DFT results

| crystal | symmetry | theory | result |
|---|---|---|---|
| trigonal Ga2CrTe4 | P-3m1 | r²SCAN+rVV10 | mean Ga Bader volume 18.9 Å3; mean Cr Bader volume 13.1 Å3; mean Te Bader volume 38.8 Å3 |
| monoclinic Rb2Ir3NbO12 | C2 | r2SCAN | N(EF) with SOC 0.30 per eV per atom; atomisation energy per atom including spin-orbit effects 4.82 eV/atom |
| orthorhombic TiPt4Zn3 | Pmma | r2SCAN | absorptive part ε2 of the interband dielectric function averaged from 800 to 2500 nm 40 |
| monoclinic Sr3Pd7Sb2 | P2/m | r2SCAN | product of resistivity and electron mean free path along the least favourable axis 37.6 ×10⁻¹⁶ Ω m² |
| Y5Ru2Ga | I4/mcm | r2SCAN | saturation magnetization 0.017 T; DOS spin polarization at EF 1 % |
| monoclinic Rb2ThPuS4 | P2/m | r²SCAN+rVV10 | product of resistivity and electron mean free path along the least favourable axis 764 ×10⁻¹⁶ Ω m² |
| hexagonal ZrCu4Al | P6/mmm | r2SCAN | magnitude of the Cu quadrupole coupling constant 22.7 MHz; highest pure quadrupole resonance frequency of copper 11.3 MHz; principal component of the electric field gradient at the aluminum site -2.74 ×10²¹ V/m²; asymmetry parameter η of the Al EFG tensor 0.00; magnitude of the Al quadrupole coupling constant 9.72 MHz; highest pure quadrupole resonance frequency of aluminum 2.92 MHz |
| orthorhombic La3SiSb | Cmmm | r²SCAN+rVV10 | imaginary part of the interband dielectric function at 0.5 eV 43; imaginary part of the interband dielectric function at 0.75 eV 24; imaginary part of the interband dielectric function at 1 eV 20; imaginary part of the interband dielectric function at 1.25 eV 17; imaginary part of the interband dielectric function at 1.5 eV 16; imaginary part of the interband dielectric function at 2 eV 18 |
| Ag3Sc3TiTe8 | R-3m | r²SCAN+rVV10 | distance to the convex hull 77 meV/atom; crystal binding energy relative to isolated atoms 3.97 eV/atom; electronic DOS g(EF) 0.06 per eV per atom; mass density 6.15 g/cm3; formation energy with SOC -0.826 eV/atom |
| cubic Rb2GaWF6 | Fm-3m | HSE06 | calculated lowest direct bandgap 3.47 eV |
| monoclinic InAl2CrS6 | C2/c | r2SCAN | onset of opposite-spin states below the top of the valence band 0.03 eV; onset of opposite-spin states above the bottom of the conduction band 0.43 eV |
| trigonal AgMoSbO6 | P-31c | r2SCAN | stiffness coefficient c11 205 GPa; stiffness coefficient c12 144 GPa; stiffness coefficient c13 34.7 GPa; stiffness coefficient c33 64.4 GPa; stiffness coefficient c44 11.5 GPa; stiffness coefficient c15 0.0 GPa |